DFT results

[r2SCAN meta-GGA] amorphous Fe40Ni39Hf11B10 (at.%) (remark: a learned potential made the glass): density = 9.276 g/cm³, mean coordination = 12.2, mean bond length = 2.552 Å, formation energy = -0.0748 eV/atom
[r2SCAN with HSE06's shift] amorphous In2O3-Ga2O3 (molar ratio 62:38) (remark: a learned potential made the glass): refractive index at 633 nm = 2.069
[r2SCAN+rVV10] amorphous As12Te50Se38 (at.%) (remark: a learned potential made the glass): density = 5.178 g/cm³, Young's modulus = 16.8 GPa, mean coordination = 2.24, mean bond length = 2.617 Å, formation energy = 0.0717 eV/atom
[r2SCAN meta-GGA] amorphous Si50La40Zr10 oxynitride with 20% N (remark: a learned potential made the glass): static dielectric constant = 15.1
[r2SCAN with HSE06's shift] amorphous HfO2–Al2O3 (89.5 mol% HfO2, 10.5 mol% Al2O3) (remark: a learned potential made the glass): theoretical Tauc gap = 5.47 eV, refractive index at 633 nm = 2.049
[r2SCAN with HSE06's shift] amorphous Sb40Te22S38 (at.%) (remark: a learned potential made the glass; this method failed a lab check: Tauc gap, between like materials): theoretical Tauc gap = 1.09 eV
[r2SCAN+rVV10] amorphous Si0.77Zr0.14Y0.09O0.84N0.74 (remark: a learned potential made the glass): density = 3.381 g/cm³, Young's modulus = 144 GPa, mean coordination of the cations = 4.49, mean bond length = 1.870 Å, formation energy = -2.17 eV/atom
[r2SCAN+rVV10] amorphous Ta2O5–PbO (35.1 mol% Ta2O5, 64.9 mol% PbO) (remark: a learned potential made the glass): density = 8.053 g/cm³, Young's modulus = 44.5 GPa, mean coordination of the cations = 5.52, mean bond length = 2.223 Å, formation energy = -2.45 eV/atom
[r2SCAN+rVV10] amorphous Si93B7 oxide (remark: a learned potential made the glass): density = 2.191 g/cm³, Young's modulus = 62.9 GPa, mean coordination of the cations = 3.94, mean bond length = 1.606 Å, formation energy = -2.94 eV/atom
[r2SCAN with HSE06's shift] amorphous Al70Si22Ti8 oxide (remark: a learned potential made the glass): theoretical Tauc gap = 4.61 eV, refractive index at 633 nm = 1.691
[r2SCAN+rVV10] amorphous Hf60Ta31Al9 oxide (remark: a learned potential made the glass): density = 8.420 g/cm³, Young's modulus = 133 GPa, mean coordination of the cations = 6.02, mean bond length = 2.045 Å, formation energy = -3.46 eV/atom
[r2SCAN with HSE06's shift] amorphous Al37Y25Si24B14 oxynitride with 50% N (remark: a learned potential made the glass): theoretical Tauc gap = 4.41 eV, refractive index at 633 nm = 1.955